Simulation summary

Compound & Space group & Theory & Result \\
\hline
SrNiF6 & R-3m & GW (G0W0@r²SCAN) & theoretical energy gap 4.90 eV \\
SrAuIn & Pnma & r²SCAN & real dielectric function ε1(633 nm) -1.1; imaginary permittivity ε″ at 633 nm 17 \\
Ba2CrO4 & Pnma & r²SCAN+U & depth of the other spin channel's band edge below the valence band maximum 0.06 eV; CBM offset between the two spin channels 0.20 eV \\
Al3Cr2 & P4132 & r²SCAN & avg. Bader vol. (Cr) 14.9 Å3; avg. Bader vol. (Al) 14.2 Å3 \\